Simulation summary

C16H32Co3N6O16S2 in P-1 | r2SCAN+rVV10 shifted to the HSE06 gap | refractive index at 589 nm in a direction 23° from the b axis: 1.61 | refractive index nearly perpendicular to (100) at a wavelength of 589 nm: 1.64 | principal index of refraction at λ = 589 nm with vibration direction 6° from c: 1.69
rhombohedral PtLa$_{3}$K$_{3}$O$_{8}$ in R$\bar{3}$m | r2SCAN shifted to the HSE06 gap | n$_{⊥c}$ (λ = 589 nm): 2.02 | refractive index for 589 nm light polarised parallel to the c-axis: 1.84
monoclinic C$_{10}$H$_{12}$Br$_{4}$O in P2$_{1}$ | r2SCAN+rVV10 shifted to the HSE06 gap | index of refraction for b-polarized light (589 nm): 1.72 | refractive index at 589 nm for light polarized at 21° to a: 1.78 | principal index of refraction at λ = 589 nm with vibration direction 22° from c: 1.87
orthorhombic Ag$_{3}$SrF$_{6}$ in Cmmm | r2SCAN shifted to the HSE06 gap | index of refraction for a-polarized light (589 nm): 1.28 | index of refraction for b-polarized light (589 nm): 1.88 | refractive index for 589 nm light polarised parallel to the c-axis: 1.12
monoclinic Ta$_{2}$MnZnO$_{8}$ in C2 | r2SCAN+U shifted to the HSE06 gap | index of refraction for b-polarized light (589 nm): 2.32 | principal index of refraction at λ = 589 nm with vibration direction 27° from c: 2.36 | refractive index at 589 nm for light polarized at 42° to a: 2.43
triclinic C$_{16}$H$_{32}$CuN$_{14}$O$_{6}$ in P$\bar{1}$ | r2SCAN+rVV10 shifted to the HSE06 gap | refractive index at 589 nm for light polarized at 27° to a: 1.51 | principal index of refraction at λ = 589 nm with vibration direction 35° from c: 1.72 | refractive index at 589 nm in a direction 52° from the b axis: 1.76
rhombohedral WMnCeKO$_{6}$ in R3m | r2SCAN+U shifted to the HSE06 gap | n$_{⊥c}$ (λ = 589 nm): 2.20 | refractive index for 589 nm light polarised parallel to the c-axis: 2.25
orthorhombic Sn$_{2}$Sr$_{3}$O$_{7}$ in Cmcm | r2SCAN shifted to the HSE06 gap | index of refraction for a-polarized light (589 nm): 1.92 | index of refraction for b-polarized light (589 nm): 1.92 | refractive index for 589 nm light polarised parallel to the c-axis: 1.90